First-principles data

- In3GaN4 in I-42m: a calculation of effective masses (r2SCAN on HSE06+D3's structure, without spin-orbit coupling) distance from the holes' edge to the other spin's 0.00 eV
- Cu3Ga3Si5P8S4 in I-4: a calculation of effective masses (r2SCAN on HSE06's structure, without spin-orbit coupling) distance from the holes' edge to the other spin's 0.00 eV
- LiGaGe2N4 in I-4: a calculation of effective masses (r2SCAN on HSE06's structure, without spin-orbit coupling) distance from the holes' edge to the other spin's 0.00 eV
- In8Ga16AsN23 in Pm: a calculation of effective masses (r2SCAN on HSE06's structure, without spin-orbit coupling) distance from the holes' edge to the other spin's 0.00 eV